Simulation summary

C<sub>14</sub>H<sub>10</sub>N<sub>2</sub> [P2<sub>1</sub>/c], at 0.5 gigapascals; SCAN+rVV10; theoretical lowest direct bandgap 2.728 eV